thermal ALD of Ir on Ir(100) from Ir(CH2CHCH2)(CO)3, then O3, then H2, doses: 10 Pa for 2 s then 100 Pa for 10 s then 100 Pa for 10 s, with 5 s purges / a mean-field microkinetic model on rev-vdW-DF2 (worse than guessing on published processes) (remark: this model missed its lab check; the precursor already loosens a ligand as it lands; the model has no sink for the precursor's carbon, so any that stays limits growth; unlimited, CVD-like growth from an endless supply of gas, with solid C favoured; the outcome rests on a by-product's vapour pressure, which is very unsure) / net Ir growth per cycle at 400 °C: 68 atoms/nm²